DFT results

Q: What does r²SCAN+rVV10//rev-vdW-DF2 give for CH₂CCHCHCHCHCHCH(ads) → CHCHCHCHCHCHCCH(ads) + H(ads) on Al-terminated θ-phase CuAl₂(001) (remark: not checked against measurements)?
A: The reaction energy E_rxn, non-interacting separate adsorbates is 0.62 eV.

Task: estimate the rev-vdW-DF2 result for the reaction RuCl* → Ru* + Cl* on Ru(0001) precovered with 11.8 O per nm² (1.02 nm² cell) (remark: this method puts whole depositions too far uphill).
Answer: reaction energy E_rxn, non-interacting separate adsorbates 0.54 eV

Q: What does optB88-vdW//rev-vdW-DF2 give for the splitting of surface-bound HI into adsorbed hydrogen and iodine atoms on Mo(321) (remark: not checked against measurements)?
A: The reaction energy E_rxn, non-interacting separate adsorbates is -2.47 eV.

Q: What does optB88-vdW//r²SCAN+rVV10 give for the reaction Mo(NtBu)2(NMe2)2 → Mo(NtBu)2(NMe2)* + NMe2* (Mo(NtBu)2(NMe2)2 = bis(tert-butylimido)bis(dimethylamido)molybdenum) on clean (111) facet of Pt (1.07 nm² supercell) (remark: not checked against measurements; its electronic state is in doubt)?
A: The adsorbed-product state energy with respect to the isolated reactants (with annealing of the surface) is -3.28 eV.

Task: estimate the rev-vdW-DF2//r²SCAN+rVV10 result for the reaction aniline → NHPh* + H* (by N-H scission, opening one of the surface's Si-Si bonds) on H-passivated Si(110) with a single H bonded to every outermost Si atom (1.25 nm² supercell) (remark: not checked against measurements).
Answer: reaction energy to the adsorbed products, relative to the separated reactants -0.07 eV

Task: estimate the optB88-vdW//r²SCAN+rVV10 result for the reaction pyrrole → NC4H4* + H* (by N-H scission) on OH-terminated amorphous Al₂O₃ (7.2 OH nm⁻²) (1.11 nm² supercell) (remark: not checked against measurements; one patch of a glass that a learned potential made; the slab has a lower form).
Answer: reaction energy to the adsorbed products, relative to the separated reactants 0.46 eV

Task: estimate the RPBE//r²SCAN+rVV10 result for the reaction CF3C2H4SH → C3H4F3S* + H* (by S-H scission) on clean (111) facet of Cu (0.88 nm² supercell) (remark: not checked against measurements).
Answer: adsorbed-product state energy with respect to the isolated reactants (with annealing of the surface) -0.22 eV

Task: estimate the RPBE//rev-vdW-DF2 result for the reaction TiI* + H* → Ti* + HI* on Si-terminated TiSi(210) (axes b < c < a) (remark: this method puts whole depositions too far uphill).
Answer: reaction energy E_rxn, non-interacting separate adsorbates 2.10 eV

Q: What does r²SCAN+rVV10 give for the reaction O-[C5H13O2Si]* + HfCl4 → O-HfCl3* + [C5H13O2Si]Cl at a full inhibitor layer of trimethoxy(propyl)silane (bound by Si(nPr)(OMe)3 + H* → SiC5H13O2* + CH4O; 2.8 per nm²), less one molecule per cell, on OH-terminated amorphous SiO₂ (4.1 OH nm⁻²) (1.45 nm² supercell) (remark: not checked against measurements; one patch of a glass that a learned potential made; the slab has a lower form)?
A: The reaction energy to the adsorbed products, relative to the separated reactants is -0.49 eV.

Q: What does optB88-vdW//rev-vdW-DF2 give for the reaction SiHF2* → SiF2* + H* on Ir(111) (remark: not checked against measurements)?
A: The reaction energy E_rxn, non-interacting separate adsorbates is -0.91 eV.

Q: What does r²SCAN+rVV10 give for the reaction [C2H2N3]* + Ru(tmm)(CO)3 → [C2H2N3]Ru(tmm)(CO)2* + CO (Ru(tmm)(CO)3 = tricarbonyl(trimethylenemethane)ruthenium) at a full inhibitor layer of 1,2,4-triazole (bound by triazole → C2H2N3* + ½ H2; 5.6 per nm²) on bare TiN(100) (1.78 nm² cell) (remark: not checked against measurements)?
A: The reaction energy to the adsorbed products, relative to the separated reactants is 0.17 eV and the ΔEr for non-interacting reactants going to non-interacting products is 0.44 eV.

Q: What does r²SCAN+rVV10 give for the reaction MoO2Cl2 → MoO2Cl* + Cl* at a full inhibitor layer of 3-hexyne (bound by hexyne → C6H9* + ½ H2; 3.4 per nm²), less one molecule per cell, on bare W(110) (1.48 nm² cell) (remark: not checked against measurements)?
A: The reaction energy to the adsorbed products, relative to the separated reactants is -5.07 eV.

Task: estimate the r²SCAN+rVV10 result for the reaction N-H* + MoOCl4 → N-MoOCl3* + HCl on NH₂/NH₃-terminated AlN(0001), with NH₂ on 3/4 and NH₃ on 1/4 of the topmost Al atoms (1.00 nm² supercell) (remark: not checked against measurements; other bonds change too; the polar slab has an unscreened field).
Answer: ΔEr for non-interacting reactants going to non-interacting products -0.68 eV

Task: estimate the RPBE//rev-vdW-DF2 result for PF₃(ads) → PF₂(ads) + F(ads) on RhAl(110) with mixed Al/Rh termination (remark: not checked against measurements).
Answer: reaction energy E_rxn, non-interacting separate adsorbates -0.15 eV

Task: estimate the optB88-vdW//rev-vdW-DF2 result for the elementary step C₂H₄_ads → 2 CH₂_ads at the Si-terminated tetragonal MoSi₂(112) surface (remark: not checked against measurements).
Answer: reaction energy E_rxn, non-interacting separate adsorbates 0.15 eV

Task: estimate the RPBE//rev-vdW-DF2 result for *TiI₂ → *TiI + *I on C54-TiSi₂(111) (Si-terminated) (remark: this method puts whole depositions too far uphill).
Answer: reaction energy E_rxn, non-interacting separate adsorbates 0.00 eV

Task: estimate the rev-vdW-DF2//r²SCAN+rVV10 result for the reaction OH* + AcOH → OAc* + H2O (AcOH = acetic acid) on OH-terminated amorphous Ta₂O₅ (4.7 OH nm⁻²) (1.27 nm² supercell) (remark: not checked against measurements; one patch of a glass that a learned potential made; the slab has a lower form).
Answer: reaction energy to the adsorbed products, relative to the separated reactants -1.16 eV, ΔEr for non-interacting reactants going to non-interacting products 0.02 eV, overall energy change from isolated reactants to isolated products (with annealing of the surface) -0.27 eV and energy of desorption of the volatile product 1.18 eV

Task: estimate the rev-vdW-DF2 result for the dissociation of adsorbed AlCl₂ into adsorbed AlCl and Cl on Rh(211) (remark: this method puts whole depositions too far uphill).
Answer: reaction energy E_rxn, non-interacting separate adsorbates -0.39 eV

Q: What does r²SCAN+rVV10//rev-vdW-DF2 give for Al(CH₃)₃Br* + ScBr₂* -> Al(CH₃)₂Br* + Sc(CH₃)Br₂* on Al/Sc-terminated Al₃Sc (111) (remark: this method puts whole depositions too far uphill; an adsorbate has partly split)?
A: The reaction energy E_rxn, non-interacting separate adsorbates is -0.67 eV.

Q: What does rev-vdW-DF2 give for the dissociation of adsorbed CH₃N(CH)CH₂ into adsorbed CH₃N(CH)CH and H on Ni(111) (remark: not checked against measurements)?
A: The reaction energy E_rxn, non-interacting separate adsorbates is -0.12 eV.

Q: What does ωB97M-V//r²SCAN+rVV10 give for the reaction Ru(dmbd)(CO)2* + H2 → Ru(dmbd)(CO)(H2)* + CO (with the co-reactant's H-H bond parted) on amorphous Si3N4 with 4.3 NH2 and 4.3 NH per nm², carrying the product of Ru(dmbd)(CO)3 → Ru(dmbd)(CO)2* + CO (1.16 nm² supercell) (remark: not checked against measurements; its edge-sharing tetrahedra may be unusually reactive; one patch of a glass that a learned potential made; the slab has a lower form)?
A: The reaction energy to the adsorbed products, relative to the separated reactants is 0.92 eV, the ΔEr for non-interacting reactants going to non-interacting products is 1.01 eV and the energy of desorption of the volatile product is 0.09 eV.

Task: estimate the r²SCAN+rVV10 result for the reaction O-H* + MoCl5 → O-MoCl4* + HCl at a full inhibitor layer of aniline (bound by aniline + OH* → C6H6N* + H2O; 2.7 per nm²), less one molecule per cell, on amorphous MoO₃, OH coverage 4.1 nm⁻² (native MoOx model) (1.46 nm² supercell) (remark: not checked against measurements; one patch of a glass that a learned potential made; the separated products may be too high).
Answer: ΔEr for non-interacting reactants going to non-interacting products -0.81 eV

Task: estimate the HSE06-D3(BJ)//r²SCAN+rVV10 result for the reaction H* + H* → H2(g) (recombinative desorption) at neighbouring atoms of two dimers in one row (Si-H and Si-H) on otherwise clean silicon (001)-2×1 surface with one phosphorus atom just beneath the site (2.36 nm² surface cell) (remark: not checked against measurements; a bare dimer is flat rather than buckled in some state; its electronic state is in doubt).
Answer: reaction energy with products at infinite separation 2.06 eV and ΔEr to the adsorbed product state, prior to desorption 2.24 eV

Task: estimate the r²SCAN+rVV10 result for the reaction Si-O + HF → Si-F + H-O of one molecule with one Si-O bond in amorphous phase of Zn₂SiO₄ (scission of one typical 1.63 Å bond, first shell of attacked Si: 4 O, of departing O: 1 Si + 2 Zn, O-centered angles involving this bond 122° and 129°) (remark: this method missed its lab check on reaction energies; a learned potential made the glass; other bonds change too; the search is unsure in glasses with a metal).
Answer: overall reaction energy from the free gas molecule and guest-free glass to the product (negative if downhill) -0.50 eV